DFT results

tin monosulfide (SnS) (Amm2, orthorhombic), substitutional Al impurity at the Sn site (AlSn) (4-fold site), dopant: Al, 8.33% / hybrid DFT (HSE06) / mean density of states in a window of roughly ±0.4 eV centred on EF 0.152 states/eV per atom